Calculated properties

| Compound | Space group | Case | Functional | Work function [eV] |
|---|---|---|---|---|
| Ti3Ta | Imm2 | (100) surface, 8.4 Å film | PBEsol | 3.54 |